Computed values

At the DFT (PBE) level, GeO2 in Fm-3m shows a relative energy (rutile phase = 0) of 668.7 meV/atom.